Calculated properties

a-Al$_2$O$_3$ (7.2 OH/nm²), reaction O-H* + Ru(cymene)(chd) → O-Ru(chd)(cymene·H)* (Ru(cymene)(chd) = (1,3-cyclohexadiene)(p-cymene)ruthenium), 1.11 nm² cell, gas at 10 Pa
functional: transition-state theory on optB88-vdW//r²SCAN+rVV10
remark: r2SCAN+rVV10 missed its lab check on sticking probabilities; a lower path may exist; an approximate top, which may be no true saddle; crowded by its periodic images; includes a surface proton's move; one patch of a glass that a learned potential made; the slab has a lower form
log10 of the rate constant of the reaction from the adsorbed state in s⁻¹ (250 °C): -5.9

a-SiO$_2$ (4.1 OH/nm²), reaction O-H* + HfCp2Cl2 → O-Hf(C5H5)Cl2* + CpH (HfCp2Cl2 = dichlorobis(cyclopentadienyl)hafnium) at a full inhibitor layer of acetic acid (bound by AcOH + OH* → C2H3O2* + H2O; 3.4 per nm²), less one molecule per cell,, 1.45 nm² cell, gas at 10 Pa
functional: transition-state theory on ωB97M-V//r²SCAN+rVV10
remark: not checked against measurements; one patch of a glass that a learned potential made; the slab has a lower form; with estimated vibrations
log10 of the rate constant of the reaction from the adsorbed state in s⁻¹ (250 °C): -6.9

amorphous Si$_3$N$_4$ with surface densities of 4.3 NH$_2$ and 4.3 NH per nm², reaction N-[C3H7Cl2Si]* + MoCl5 → N-MoCl4* + [C3H7Cl2Si]Cl at a full inhibitor layer of trichloro(propyl)silane (bound by Si(nPr)Cl3 + H* → SiC3H7Cl2* + HCl; 2.6 per nm²), less one molecule per cell,, 1.16 nm² cell, gas at 10 Pa
functional: transition-state theory on optB88-vdW//r²SCAN+rVV10
remark: not checked against measurements; from a constrained structure, not a true saddle; its edge-sharing tetrahedra may be unusually reactive; one patch of a glass that a learned potential made; the slab has a lower form; with estimated vibrations
log10 of the rate constant of the reaction from the adsorbed state in s⁻¹ (400 °C): -5.7

bare Ru(0001), reaction [C4H9S]* + Hf(NEtMe)4 → NEtMe* + [C4H9S]Hf(NEtMe)3 (Hf(NEtMe)4 = tetrakis(ethylmethylamido)hafnium) at a full inhibitor layer of butanethiol (bound by BuSH → C4H9S* + ½ H2; 5.7 per nm²), 1.57 nm² cell, gas at 10 Pa
functional: transition-state theory on rev-vdW-DF2//r²SCAN+rVV10
remark: not checked against measurements; a surface atom is drawn up, over an unknown barrier; an inhibitor lifts off the surface, over an unknown barrier; from a constrained structure, not a true saddle; with estimated vibrations
log10 of the rate constant of the reaction from the adsorbed state in s⁻¹ (250 °C): -66.6

a-HfO$_2$ (6.7 OH/nm²), reaction O-H* + Ru(dmbd)(CO)3 → O-Ru(CO)3(dmbd·H)* (Ru(dmbd)(CO)3 = tricarbonyl(2,3-dimethylbutadiene)ruthenium), 1.19 nm² cell, gas at 10 Pa
functional: transition-state theory on optB88-vdW//r²SCAN+rVV10
remark: r2SCAN+rVV10 missed its lab check on sticking probabilities; a lower path may exist; one patch of a glass that a learned potential made; with estimated vibrations
log10 of the rate constant of the reaction from the adsorbed state in s⁻¹ (250 °C): -3.5